Computed values

Formula	Space group	Case	Method	Remark	Result
gaseous MoCl2(OH)	-	name: dichloro(hydroxo)molybdenum	binary-encounter-Bethe (BEB) theory on G0W0 levels//ωB97X-D3(BJ)	not checked against measurements	Maxwellian EII rate coefficient at kT_e = 2 eV 3.9e-16 m³/s; Maxwellian EII rate coefficient at kT_e = 3 eV 3.2e-15 m³/s; Maxwellian EII rate coefficient at kT_e = 5 eV 2e-14 m³/s; Maxwellian EII rate coefficient at kT_e = 10 eV 1e-13 m³/s
ZrF₄(-111) in the β phase	-	ligand transfer F* + HCOOH → HCOO* + HF, which hands HCOO to a top Zr atom (originally bonded to 6 F), in-plane supercell area: 1.80 nm2	r²SCAN+rVV10	not checked against measurements; the product has a lower form	reaction energy from the separated reactants to the separated products 0.64 eV; product desorption energy 0.38 eV
amorphous In-Zn-O with In:Zn = 1:1	-	O atom (bonded to 3 In and 2 Zn; 3.32 Å from the defect) at an O vacancy (charge 0; the missing O was bonded to 3 In; nearest metals In at 2.0 Å, In at 2.3 Å, In at 2.6 Å, Zn at 3.2 Å and Zn at 3.3 Å)	r²SCAN	not checked against measurements; a learned potential made the glass; it may ionize in a larger cell; with the core hole its sign may differ	initial-state O 1s core-level binding energy shift relative to the O average in the defect-free film 0.01 eV; initial-state O 1s core-level shift (CLS) from the same atom's binding energy in the pristine structure 0.19 eV
YAl₃N₄	Cm	Pd substituting for Y (PdY), atomically ordered alloy	HSE06	-	Pd–N nearest-neighbour bond length for charge -1 2.11 Å; displacement of Pd from the lattice site in charge state -1 0.11 Å; Pd–N nearest-neighbour bond length for charge -2 2.08 Å; displacement of Pd from the lattice site in charge state -2 0.50 Å; Pd–N nearest-neighbour bond length for charge -3 2.08 Å; displacement of Pd from the lattice site in charge state -3 0.67 Å